Relaxed structures from a DFT study of interstitial H in amorphous In-Si oxide (In:Si = 14:1)

They can include metastable forms and reference structures, such as a clean host or a free molecule. Learned potentials proposed many of the starting structures, and made any amorphous part.

A periodic cell (HIn56O92Si4, charge -1), relaxed in r2SCAN:
153
Lattice="12.6 0 0 0 12.6 0 0 0 12.6" pbc="T T T"
O 3.614 5.63 0.112
O 1.356 11.463 0.345
In 6.708 11.526 0.273
In 5.684 6.227 0.403
O 4.883 1.708 0.511
In 10.367 2.269 0.463
O 0.475 5.431 0.453
Si 11.81 6.485 0.545
O 8.726 3.47 0.732
In 6.937 2.527 0.792
O 7.811 6.791 0.767
In 1.153 9.263 0.823
O 10.558 0.197 0.99
O 7.714 0.596 1.036
O 5.312 8.334 0.966
O 11.675 10.142 1.121
O 8.451 10.462 1.188
O 2.697 3.316 1.297
In 3.376 11.781 1.349
In 0.533 3.447 1.5
In 9.361 5.206 1.572
In 7.392 8.656 1.706
In 12.417 12.243 1.664
O 11.02 3.675 2.059
O 11.451 6.807 2.13
O 2.453 7.09 2.147
O 2.861 9.907 2.118
O 5.437 11.375 2.101
In 3.16 5.129 2.323
In 9.048 12.33 2.414
O 5.097 6.1 2.49
O 0.125 1.641 2.636
In 4.449 2.115 2.589
O 2.961 0.694 2.666
In 4.176 8.234 2.733
O 6.605 3.091 2.839
In 11.048 8.974 2.84
O 0.525 8.817 2.886
O 8.992 8.428 3.12
O 1.227 4.732 3.269
In 0.687 6.763 3.256
O 8.446 5.448 3.4
O 6.173 8.699 3.504
O 10.374 10.908 3.493
O 0.486 11.624 3.495
Si 5.946 11.847 3.573
O 5.826 0.854 3.713
O 9.247 1.419 3.709
In 6.327 4.946 3.679
O 7.519 11.493 3.738
O 4.183 3.85 3.773
In 11.065 2.439 3.866
In 1.849 10.008 4.069
In 1.428 0.903 4.195
In 8.703 10.007 4.549
In 7.43 2.018 4.669
In 9.141 6.898 4.683
O 3.396 8.522 4.685
O 11.004 7.916 4.839
O 5.135 11.168 4.823
O 11.568 4.086 5
O 2.563 11.825 4.979
O 12.064 0.956 5.266
O 1.133 6.752 5.293
In 11.535 11.483 5.255
O 1.867 2.634 5.367
O 6.549 6.055 5.399
In 0.977 4.569 5.524
In 6.05 8.138 5.456
O 0.441 9.937 5.684
In 3.829 3.245 5.772
Si 3.978 11.89 5.761
O 8.085 8.558 5.931
O 9.549 11.245 5.932
O 5.978 3.21 6.005
O 8.655 3.395 5.974
O 4.381 0.799 6.122
In 3.031 7.262 6.381
O 7.427 0.821 6.523
In 12.435 7.959 6.453
O 2.973 5.123 6.622
O 9.209 6.156 6.64
In 10.57 4.447 6.775
In 7.289 4.787 6.922
O 3.685 10.843 6.979
O 4.946 7.853 7.098
O 12.452 5.357 7.288
In 12.473 1.182 7.386
In 1.443 10.828 7.394
In 8.167 11.586 7.354
O 11.965 11.649 7.434
O 1.748 0.334 7.508
O 1.744 8.504 7.528
In 5.689 1.579 7.61
In 8.905 2.088 7.669
O 10.934 2.485 7.651
In 9.261 7.995 7.832
O 3.868 2.842 7.855
O 11.32 8.357 8.109
O 9.153 4.288 8.457
O 9.28 10.071 8.498
O 6.623 10.82 8.464
O 6.015 5.097 8.646
O 9.244 0.277 8.662
In 3.787 4.659 8.845
In 4.591 10.943 8.811
In 2.605 1.544 8.931
O 7.189 2.298 8.941
O 0.801 2.747 8.879
O 4.537 0.395 9.019
In 5.603 7.308 9.064
In 0.528 4.931 9.186
O 3.561 6.678 9.184
O 7.621 7.946 9.173
In 10.804 11.402 9.219
O 2.141 10.585 9.426
In 2.362 8.428 9.54
O 10.02 6.585 9.625
Si 9.774 4.978 9.807
O 4.491 9.124 9.758
O 12.245 0.287 9.869
O 0.726 6.975 10.018
In 7.842 9.981 10.046
O 11.268 4.359 10.104
In 11.491 8.129 10.273
In 11.895 2.278 10.38
O 4.61 2.977 10.373
In 6.672 3.862 10.383
O 2.227 4.596 10.445
In 8.312 0.846 10.538
O 11.922 10.234 10.678
O 8.475 4.94 10.816
In 1.113 11.764 10.845
O 2.517 0.816 10.894
O 9.201 11.504 10.915
O 9.917 2.014 11.012
O 6.542 12.508 11.017
O 6.101 6.886 11.081
In 4.639 0.733 11.152
In 8.265 7.051 11.238
O 9.584 8.697 11.259
H 7.293 2.323 11.437
In 1.937 6.354 11.749
O 2.531 8.491 11.815
In 4.656 9.226 11.829
O 6.744 9.695 11.776
In 3.778 3.593 12.139
O 4.366 11.341 12.177
O 12.392 2.388 12.412
O 12.42 7.818 12.42
In 10.174 10.423 12.357
O 5.934 4.216 12.456
O 10.426 5.986 12.519

A periodic cell (HIn56O92Si4, charge -1), relaxed in HSE06:
153
Lattice="12.6 0 0 0 12.6 0 0 0 12.6" pbc="T T T"
O 3.622 5.632 0.075
O 1.334 11.459 0.344
In 6.711 11.524 0.276
O 0.494 5.46 0.442
In 5.677 6.25 0.377
O 4.899 1.749 0.536
In 10.378 2.28 0.478
Si 11.828 6.504 0.557
In 6.954 2.527 0.799
O 8.738 3.464 0.762
O 7.801 6.804 0.759
In 1.14 9.276 0.801
O 5.31 8.353 0.954
O 10.56 0.246 1.057
O 7.698 0.585 1.069
O 11.644 10.158 1.118
O 8.432 10.436 1.175
O 2.685 3.345 1.282
In 3.374 11.775 1.37
In 0.538 3.466 1.503
In 9.381 5.199 1.573
In 7.39 8.639 1.73
In 12.406 12.243 1.669
O 11.032 3.677 2.063
O 11.49 6.823 2.144
O 2.853 9.905 2.102
O 5.438 11.38 2.113
O 2.492 7.066 2.17
In 3.176 5.113 2.329
In 9.042 12.331 2.427
O 5.113 6.074 2.454
O 0.142 1.653 2.64
In 4.488 2.096 2.62
O 2.981 0.705 2.659
In 4.173 8.24 2.724
In 11.061 8.991 2.837
O 6.635 3.085 2.864
O 0.535 8.83 2.864
O 9.004 8.441 3.122
O 1.234 4.748 3.269
In 0.727 6.782 3.25
O 8.468 5.491 3.382
O 6.152 8.639 3.512
O 10.383 10.916 3.506
O 0.499 11.638 3.482
In 6.366 4.959 3.632
Si 5.957 11.835 3.583
O 5.859 0.842 3.73
O 9.255 1.408 3.737
O 7.522 11.453 3.738
O 4.197 3.831 3.765
In 11.075 2.421 3.853
In 1.843 10.029 4.055
In 1.442 0.916 4.186
In 8.732 10.001 4.56
In 7.44 2.012 4.692
In 9.193 6.906 4.674
O 3.335 8.527 4.653
O 11.002 7.979 4.838
O 5.136 11.17 4.829
O 11.551 4.063 4.987
O 2.574 11.837 4.963
O 12.092 0.948 5.264
O 1.883 2.656 5.348
O 1.09 6.75 5.298
In 11.532 11.504 5.266
O 6.531 6.001 5.39
In 0.952 4.565 5.505
In 6.095 8.076 5.459
O 0.447 9.982 5.689
In 3.825 3.287 5.78
Si 3.977 11.893 5.76
O 8.103 8.538 5.912
O 9.554 11.238 5.94
O 5.952 3.186 6.04
O 8.618 3.392 5.988
O 4.384 0.79 6.135
In 3.019 7.282 6.348
In 12.441 8.018 6.429
O 7.433 0.819 6.546
O 2.982 5.154 6.607
O 9.223 6.149 6.613
In 10.555 4.424 6.757
In 7.26 4.764 6.921
O 3.672 10.856 6.984
O 4.946 7.831 7.07
O 12.453 5.264 7.28
In 12.458 1.187 7.386
In 1.434 10.851 7.408
In 8.195 11.599 7.371
O 1.728 0.343 7.523
O 1.746 8.499 7.512
O 11.953 11.666 7.454
In 5.675 1.588 7.613
O 10.898 2.459 7.591
In 8.883 2.089 7.686
In 9.261 7.977 7.821
O 3.838 2.858 7.87
O 11.312 8.307 8.085
O 9.151 4.289 8.444
O 9.295 10.062 8.499
O 6.656 10.824 8.464
O 6.005 5.094 8.649
O 9.241 0.282 8.688
In 3.775 4.686 8.831
In 4.64 10.951 8.777
In 2.596 1.548 8.933
O 7.174 2.302 8.942
O 0.76 2.7 8.901
O 4.543 0.389 9.022
In 5.596 7.323 9.061
O 7.614 7.939 9.136
In 0.497 4.908 9.178
O 3.579 6.696 9.219
In 10.8 11.4 9.24
O 2.061 10.556 9.428
In 2.354 8.428 9.526
O 10.02 6.574 9.627
O 4.472 9.16 9.748
Si 9.77 4.97 9.795
O 12.22 0.258 9.939
O 0.716 6.977 10.013
In 7.856 9.951 10.036
O 11.252 4.336 10.097
In 11.485 8.117 10.252
In 11.898 2.256 10.415
O 4.606 2.969 10.405
In 6.666 3.852 10.381
O 2.205 4.611 10.371
In 8.322 0.832 10.56
O 11.873 10.198 10.677
O 8.475 4.932 10.803
O 2.523 0.793 10.874
O 9.186 11.482 10.931
In 1.115 11.759 10.852
O 9.926 1.985 11.042
O 6.121 6.9 11.066
O 6.536 12.562 11.061
In 4.632 0.744 11.156
In 8.258 7.028 11.234
O 9.553 8.669 11.239
H 7.321 2.342 11.445
In 1.95 6.336 11.707
O 6.703 9.743 11.726
O 2.527 8.486 11.808
In 4.636 9.26 11.824
In 3.843 3.593 12.184
O 4.35 11.365 12.199
In 10.152 10.364 12.342
O 12.389 2.418 12.425
O 12.401 7.843 12.424
O 5.965 4.235 12.455
O 10.441 5.992 12.553

A periodic cell (HIn56O92Si4, charge +1), relaxed in r2SCAN:
153
Lattice="12.6 0 0 0 12.6 0 0 0 12.6" pbc="T T T"
In 5.604 6.201 0.222
O 1.355 11.497 0.31
In 6.774 11.593 0.338
O 0.431 5.412 0.415
In 10.348 2.157 0.475
Si 11.781 6.475 0.536
O 4.823 1.866 0.617
O 8.675 3.327 0.724
O 7.733 6.761 0.69
O 5.277 8.294 0.755
In 1.119 9.251 0.821
In 6.903 2.291 0.868
O 10.525 0.098 1
O 11.683 10.118 1.12
O 8.443 10.387 1.149
O 2.511 3.272 1.257
O 7.687 0.494 1.407
In 3.37 11.834 1.37
In 0.44 3.44 1.559
In 9.401 5.066 1.604
In 7.38 8.6 1.674
In 12.422 12.24 1.672
O 2.43 7.05 1.919
O 2.861 9.908 2.042
O 10.954 3.6 2.074
O 11.473 6.79 2.136
O 5.413 11.359 2.108
In 3.148 5.053 2.18
O 5.058 6.05 2.298
In 4.144 8.186 2.565
In 9.123 12.248 2.572
O 2.968 0.706 2.721
O 0.079 1.611 2.677
In 4.471 2.106 2.692
In 11.046 8.91 2.845
O 6.591 3.048 2.878
O 0.541 8.799 2.895
O 8.957 8.408 3.103
In 0.759 6.753 3.189
O 1.251 4.738 3.26
O 8.419 5.41 3.345
O 6.083 8.63 3.36
In 6.289 4.967 3.545
O 10.433 10.844 3.528
O 0.548 11.609 3.474
Si 5.963 11.78 3.592
O 5.83 0.786 3.784
O 9.265 1.366 3.817
O 4.162 3.898 3.756
O 7.517 11.357 3.77
In 11.06 2.382 3.944
In 1.882 10.004 4.049
In 1.444 0.886 4.222
O 3.422 8.453 4.582
In 8.78 9.941 4.623
In 7.41 2.011 4.681
In 8.992 6.9 4.651
O 5.146 11.088 4.847
O 11.562 4.111 4.939
O 10.838 8.031 4.918
O 2.589 11.79 5.038
O 6.545 6.146 5.219
O 12.113 0.907 5.286
O 1.094 6.779 5.254
In 5.9 8.221 5.35
In 11.57 11.449 5.283
O 1.878 2.646 5.373
In 0.957 4.579 5.494
O 0.47 9.918 5.673
In 3.814 3.309 5.791
Si 4.018 11.842 5.806
O 8.613 3.44 5.927
O 7.939 8.583 5.944
O 9.555 11.305 5.925
O 5.934 3.207 6.006
O 4.432 0.726 6.224
In 2.979 7.272 6.325
In 12.385 7.964 6.434
O 7.421 0.892 6.591
O 9.132 6.171 6.607
In 10.536 4.486 6.697
In 7.229 4.857 6.741
O 2.917 5.146 6.661
O 3.731 10.795 7.034
O 4.888 7.84 7.053
O 12.404 5.413 7.234
In 8.161 11.634 7.343
In 12.469 1.184 7.395
In 1.481 10.818 7.386
O 1.757 0.321 7.548
O 10.924 2.505 7.487
O 1.733 8.512 7.53
O 12.006 11.621 7.45
In 5.688 1.626 7.674
In 8.898 2.167 7.654
In 9.21 8.01 7.777
O 3.864 2.853 7.885
O 11.269 8.326 8.108
O 9.195 4.286 8.422
O 5.981 5.174 8.401
O 9.255 10.087 8.44
O 9.333 0.316 8.591
O 6.676 11.132 8.691
O 0.753 2.729 8.846
In 2.583 1.56 8.933
In 3.769 4.691 8.855
In 4.614 10.996 8.864
In 5.601 7.326 9.006
O 7.215 2.331 9.084
In 0.478 4.955 9.114
O 4.543 0.45 9.168
O 7.6 7.981 9.162
In 10.796 11.381 9.168
O 3.592 6.677 9.34
In 2.374 8.425 9.523
O 2.162 10.626 9.471
O 10.001 6.542 9.671
Si 9.815 4.911 9.79
O 4.506 9.138 9.759
O 12.258 0.276 9.895
O 0.732 6.986 10.002
O 11.309 4.332 10.108
In 7.891 9.931 10.051
In 6.624 4.17 10.207
In 11.48 8.103 10.254
In 8.385 0.842 10.398
In 11.938 2.274 10.427
O 4.689 3.323 10.436
O 2.095 4.585 10.407
O 11.87 10.219 10.663
O 8.565 4.786 10.835
O 6.271 6.42 10.86
O 9.159 11.514 10.905
In 0.967 11.62 10.859
O 2.626 1.4 11.039
O 9.926 2.009 11.014
In 4.698 0.936 11.227
In 8.386 6.943 11.246
O 9.541 8.717 11.234
O 6.726 0.744 11.586
O 6.589 9.976 11.65
In 1.94 6.374 11.755
O 2.483 8.544 11.794
In 4.528 9.449 11.828
In 3.151 3.369 11.899
O 4.344 11.558 12.139
O 6.46 4.191 12.443
O 12.359 7.808 12.389
In 10.151 10.437 12.376
O 12.375 2.322 12.457
H 7.423 4.354 12.54
O 3.632 5.418 12.559
O 10.365 5.975 12.562

A periodic cell (HIn56O92Si4, charge +1), relaxed in HSE06:
153
Lattice="12.6 0 0 0 12.6 0 0 0 12.6" pbc="T T T"
O 10.356 5.985 0.018
In 5.596 6.227 0.196
O 1.312 11.465 0.309
In 6.797 11.587 0.35
O 0.423 5.42 0.415
In 10.356 2.155 0.491
O 4.861 1.897 0.627
Si 11.783 6.484 0.561
O 8.688 3.326 0.737
O 7.699 6.784 0.68
O 5.263 8.322 0.745
In 1.111 9.243 0.831
In 6.92 2.304 0.884
O 10.528 0.132 1.064
O 11.644 10.113 1.109
O 8.407 10.347 1.132
O 2.514 3.319 1.212
O 7.709 0.498 1.394
In 3.353 11.816 1.396
In 0.457 3.439 1.559
In 9.439 5.028 1.637
In 7.373 8.576 1.7
In 12.411 12.231 1.679
O 2.436 7.044 1.943
O 2.851 9.905 2.045
O 10.972 3.585 2.087
O 5.417 11.385 2.106
In 3.152 5.056 2.176
O 11.501 6.804 2.158
O 5.061 6.045 2.271
In 4.133 8.191 2.56
In 9.123 12.288 2.603
O 2.976 0.723 2.698
O 0.096 1.617 2.685
In 4.494 2.099 2.689
In 11.054 8.934 2.844
O 6.634 3.054 2.902
O 0.54 8.812 2.89
O 8.973 8.422 3.107
In 0.777 6.767 3.207
O 1.259 4.751 3.259
O 8.434 5.462 3.332
O 6.066 8.605 3.367
In 6.308 4.979 3.497
O 10.431 10.865 3.536
O 0.564 11.617 3.458
Si 5.963 11.793 3.592
O 4.176 3.88 3.727
O 5.847 0.797 3.787
O 7.515 11.359 3.762
O 9.275 1.381 3.855
In 11.085 2.369 3.951
In 1.875 10.016 4.053
In 1.46 0.893 4.209
In 9.082 6.903 4.64
O 3.352 8.45 4.551
In 8.777 9.949 4.605
In 7.411 2.021 4.712
O 5.142 11.102 4.839
O 11.557 4.095 4.943
O 10.873 8.052 4.898
O 2.599 11.807 5.024
O 6.497 6.092 5.205
O 12.143 0.895 5.287
O 1.06 6.771 5.27
In 5.957 8.155 5.342
In 11.558 11.467 5.299
O 1.901 2.655 5.352
In 0.954 4.572 5.486
O 0.464 9.964 5.685
In 3.821 3.341 5.781
Si 4.017 11.844 5.806
O 7.979 8.548 5.901
O 9.549 11.28 5.926
O 5.92 3.189 6.028
O 8.594 3.441 5.955
O 4.45 0.706 6.253
In 2.982 7.283 6.305
In 12.399 8.013 6.418
O 7.427 0.902 6.613
O 2.941 5.163 6.613
O 9.146 6.157 6.585
In 10.544 4.46 6.704
In 7.221 4.854 6.718
O 4.898 7.857 7.014
O 3.708 10.803 7.035
O 12.432 5.302 7.251
In 8.182 11.653 7.347
In 12.47 1.186 7.397
O 10.9 2.462 7.438
In 1.469 10.835 7.404
O 1.73 8.505 7.506
O 11.988 11.643 7.472
O 1.744 0.323 7.59
In 5.68 1.64 7.687
In 8.884 2.175 7.682
In 9.198 8.011 7.751
O 3.844 2.859 7.883
O 11.249 8.258 8.078
O 9.236 4.279 8.435
O 6.015 5.199 8.382
O 9.268 10.087 8.442
O 9.313 0.322 8.622
O 6.694 11.086 8.634
In 3.792 4.708 8.838
In 4.659 10.992 8.824
In 2.592 1.564 8.949
O 0.725 2.677 8.893
In 5.606 7.341 8.978
O 7.212 2.337 9.095
In 0.47 4.916 9.136
O 7.592 7.996 9.109
O 4.555 0.432 9.194
In 10.774 11.391 9.185
O 3.607 6.697 9.264
In 2.368 8.406 9.5
O 2.073 10.568 9.466
O 10.011 6.524 9.71
O 4.48 9.16 9.746
Si 9.834 4.896 9.809
O 12.23 0.222 9.982
O 0.724 6.985 9.998
In 7.887 9.92 10.034
O 11.315 4.305 10.14
In 6.641 4.199 10.194
In 11.467 8.073 10.227
In 8.38 0.835 10.428
O 4.708 3.443 10.402
O 2.106 4.618 10.381
In 11.94 2.231 10.467
O 11.806 10.159 10.646
O 8.573 4.777 10.839
O 6.29 6.448 10.842
In 0.89 11.493 10.874
O 9.147 11.496 10.922
O 2.7 1.502 11.037
O 9.928 1.979 11.04
O 9.501 8.694 11.217
In 4.687 0.888 11.268
In 8.389 6.921 11.265
O 6.714 0.725 11.59
O 6.535 10.064 11.583
In 1.909 6.384 11.754
O 2.468 8.542 11.791
In 4.509 9.466 11.814
In 3.2 3.431 11.872
O 4.265 11.555 12.157
O 6.473 4.21 12.447
O 12.354 7.807 12.398
In 10.108 10.374 12.373
O 12.365 2.327 12.479
H 7.43 4.374 12.544
O 3.624 5.472 12.537

A periodic cell (HIn56O92Si4, charge +1), relaxed in r2SCAN:
153
Lattice="12.6 0 0 0 12.6 0 0 0 12.6" pbc="T T T"
O 3.662 5.62 0.001
In 5.721 6.176 0.292
O 1.361 11.481 0.342
In 6.742 11.631 0.334
O 0.424 5.424 0.398
Si 11.772 6.485 0.518
O 4.75 1.751 0.61
In 10.344 2.111 0.617
O 8.692 3.318 0.616
In 6.875 2.381 0.773
O 7.802 6.751 0.758
O 5.337 8.284 0.79
In 1.131 9.256 0.799
O 10.541 0.064 0.978
O 11.683 10.112 1.124
O 2.591 3.363 1.238
O 8.446 10.43 1.151
O 7.705 0.571 1.328
In 3.362 11.832 1.396
In 0.483 3.456 1.51
In 9.328 5.053 1.555
In 7.387 8.642 1.68
In 12.43 12.196 1.689
O 2.446 7.074 2.035
O 10.955 3.622 2.069
O 11.457 6.801 2.112
O 2.879 9.902 2.067
O 5.421 11.383 2.125
In 3.153 5.113 2.267
O 5.089 6.065 2.359
In 9.092 12.243 2.528
O 0.092 1.616 2.632
In 4.177 8.201 2.595
O 2.967 0.727 2.735
In 4.494 2.101 2.705
O 6.583 3.052 2.832
In 11.047 8.92 2.84
O 0.539 8.809 2.886
O 8.963 8.417 3.102
O 1.227 4.733 3.246
In 0.715 6.755 3.195
O 8.426 5.379 3.352
O 6.114 8.663 3.393
O 10.426 10.86 3.517
O 0.541 11.608 3.506
In 6.298 4.947 3.595
Si 5.969 11.796 3.607
O 5.849 0.802 3.795
O 9.28 1.384 3.751
O 4.172 3.895 3.776
O 7.528 11.388 3.768
In 11.083 2.394 3.927
In 1.888 9.985 4.059
In 1.444 0.887 4.225
In 9.004 6.893 4.631
O 3.467 8.473 4.622
In 8.772 9.954 4.607
In 7.437 2.019 4.657
O 11.573 4.122 4.921
O 10.869 7.996 4.896
O 5.168 11.105 4.866
O 2.601 11.779 5.023
O 1.114 6.774 5.246
O 12.101 0.92 5.269
O 6.566 6.141 5.256
In 11.578 11.446 5.277
O 1.871 2.652 5.364
In 5.907 8.213 5.377
In 0.963 4.582 5.489
O 0.472 9.908 5.686
In 3.816 3.294 5.787
Si 4.019 11.852 5.805
O 8.618 3.44 5.902
O 7.948 8.605 5.942
O 9.566 11.294 5.923
O 5.952 3.218 5.996
O 4.419 0.749 6.2
In 2.995 7.271 6.329
In 12.396 7.942 6.44
O 7.433 0.883 6.577
O 9.143 6.186 6.59
In 10.537 4.497 6.659
O 2.914 5.145 6.677
In 7.238 4.852 6.789
O 3.749 10.806 7.037
O 4.904 7.806 7.084
O 12.401 5.425 7.222
In 8.186 11.625 7.346
In 12.454 1.187 7.385
In 1.479 10.81 7.396
O 1.738 0.318 7.502
O 10.923 2.525 7.48
O 1.742 8.485 7.532
O 11.997 11.632 7.452
In 8.902 2.165 7.625
In 5.695 1.63 7.657
In 9.203 8.032 7.751
O 3.866 2.851 7.853
O 11.263 8.31 8.105
O 9.168 4.311 8.357
O 5.969 5.118 8.473
O 9.27 10.094 8.461
O 9.346 0.332 8.589
O 0.774 2.732 8.817
In 3.726 4.68 8.845
O 6.736 11.228 8.778
In 2.598 1.546 8.886
In 4.662 10.977 8.852
In 5.624 7.287 9.045
O 4.564 0.433 9.113
O 7.225 2.332 9.077
In 0.509 4.965 9.09
O 7.583 8.006 9.103
In 10.814 11.39 9.19
O 3.622 6.67 9.411
In 2.392 8.436 9.531
O 2.138 10.598 9.453
Si 9.806 4.92 9.717
O 9.97 6.543 9.683
O 4.537 9.136 9.769
O 12.163 0.319 9.939
O 11.288 4.303 10.034
O 0.722 6.996 9.981
In 7.908 9.889 10.078
In 11.499 8.153 10.247
In 8.208 0.721 10.296
O 4.599 3.106 10.343
In 6.59 4.135 10.318
In 12.009 2.314 10.428
O 2.122 4.572 10.386
O 11.879 10.257 10.684
O 8.624 4.643 10.811
In 1.094 11.792 10.846
O 2.438 0.91 10.878
O 6.396 6.4 10.904
O 9.146 11.532 10.913
O 9.756 2.056 11.018
H 9.327 2.938 11.104
In 4.55 0.827 11.201
O 9.541 8.717 11.245
In 8.485 6.877 11.324
O 6.616 0.745 11.55
In 1.94 6.33 11.689
O 6.605 9.974 11.675
O 2.495 8.527 11.805
In 4.546 9.4 11.848
In 3.767 3.569 12.154
O 4.356 11.495 12.184
O 6.014 4.086 12.425
O 12.342 7.818 12.371
In 10.178 10.46 12.362
O 12.289 2.346 12.451
O 10.357 5.972 12.533

A periodic cell (HIn56O92Si4, charge +1), relaxed in HSE06:
153
Lattice="12.6 0 0 0 12.6 0 0 0 12.6" pbc="T T T"
In 5.719 6.209 0.263
O 1.334 11.477 0.346
In 6.738 11.622 0.337
O 0.428 5.451 0.384
Si 11.777 6.501 0.533
O 4.78 1.798 0.625
In 10.369 2.129 0.616
O 8.709 3.311 0.662
In 6.894 2.39 0.789
O 7.781 6.753 0.787
O 5.335 8.314 0.782
In 1.113 9.269 0.776
O 10.54 0.108 1.028
O 11.65 10.128 1.115
O 8.415 10.404 1.135
O 2.586 3.413 1.204
O 7.683 0.559 1.334
In 3.352 11.817 1.426
In 0.497 3.472 1.51
In 9.361 5.024 1.601
In 7.385 8.626 1.711
In 12.413 12.189 1.697
O 10.977 3.619 2.079
O 11.488 6.813 2.128
O 2.475 7.046 2.058
O 2.867 9.896 2.054
O 5.416 11.391 2.143
In 3.165 5.099 2.286
O 5.098 6.041 2.323
In 9.082 12.265 2.532
O 0.108 1.624 2.628
In 4.167 8.206 2.589
O 2.981 0.748 2.714
In 4.536 2.081 2.729
In 11.065 8.946 2.832
O 6.616 3.051 2.859
O 0.548 8.822 2.858
O 8.99 8.43 3.099
O 1.228 4.746 3.245
In 0.744 6.776 3.199
O 8.444 5.42 3.364
O 6.098 8.616 3.404
O 10.428 10.88 3.518
O 0.551 11.618 3.496
In 6.322 4.959 3.554
Si 5.973 11.793 3.62
O 5.873 0.798 3.816
O 9.287 1.383 3.775
O 4.187 3.87 3.767
O 7.529 11.374 3.761
In 11.1 2.374 3.919
In 1.88 9.997 4.054
In 1.461 0.897 4.208
In 9.103 6.904 4.621
O 3.395 8.477 4.588
In 8.781 9.959 4.59
In 7.448 2.016 4.687
O 11.562 4.093 4.922
O 10.913 8.021 4.874
O 5.176 11.109 4.879
O 2.621 11.792 4.992
O 12.126 0.913 5.26
O 1.889 2.667 5.345
O 6.486 6.07 5.264
O 1.085 6.768 5.252
In 11.573 11.464 5.285
In 5.964 8.14 5.379
In 0.948 4.577 5.473
O 0.47 9.949 5.699
In 3.817 3.333 5.796
Si 4.017 11.849 5.807
O 8.592 3.435 5.926
O 7.995 8.559 5.884
O 9.574 11.259 5.927
O 5.935 3.187 6.033
O 4.429 0.729 6.224
In 2.992 7.285 6.304
In 12.41 7.981 6.429
O 7.45 0.884 6.598
O 9.148 6.17 6.564
In 10.528 4.473 6.654
O 2.928 5.164 6.653
In 7.219 4.836 6.779
O 3.718 10.817 7.043
O 4.9 7.819 7.051
O 12.404 5.348 7.212
In 12.452 1.2 7.367
O 10.896 2.498 7.445
In 1.457 10.829 7.418
In 8.23 11.64 7.359
O 1.723 0.322 7.509
O 1.738 8.472 7.518
O 11.978 11.667 7.473
In 5.69 1.631 7.661
In 8.886 2.17 7.654
In 9.189 8.031 7.727
O 3.848 2.857 7.864
O 11.241 8.233 8.079
O 9.175 4.314 8.358
O 5.978 5.123 8.475
O 9.297 10.092 8.472
O 9.342 0.343 8.624
O 6.765 11.205 8.733
O 0.749 2.688 8.833
In 3.726 4.689 8.847
In 4.726 10.972 8.803
In 2.599 1.538 8.88
In 5.619 7.295 9.027
O 7.534 8.062 8.991
O 4.58 0.417 9.123
O 7.22 2.327 9.09
In 0.487 4.959 9.08
In 10.811 11.403 9.218
O 3.64 6.685 9.39
In 2.377 8.433 9.52
O 2.018 10.558 9.46
Si 9.805 4.907 9.723
O 9.951 6.529 9.725
O 4.495 9.171 9.758
O 12.137 0.293 10.038
O 11.285 4.289 10.028
O 0.709 7.006 9.984
In 7.905 9.869 10.062
In 11.48 8.145 10.226
In 8.208 0.717 10.326
In 6.596 4.144 10.309
O 2.105 4.604 10.316
In 12.014 2.301 10.44
O 4.603 3.139 10.356
O 11.808 10.217 10.687
O 8.634 4.604 10.819
O 2.456 0.888 10.857
O 6.449 6.426 10.891
O 9.121 11.519 10.931
In 1.1 11.797 10.863
O 9.749 2.053 11.04
H 9.324 2.937 11.105
In 4.549 0.816 11.209
O 9.487 8.691 11.239
In 8.521 6.828 11.396
O 6.607 0.741 11.557
O 6.553 10.043 11.607
In 1.943 6.314 11.663
O 2.484 8.523 11.806
In 4.528 9.425 11.838
In 3.854 3.586 12.195
O 4.323 11.51 12.216
In 10.149 10.407 12.344
O 12.291 2.392 12.45
O 6.057 4.107 12.421
O 12.3 7.84 12.375
O 3.682 5.64 12.546
O 10.35 5.97 12.588
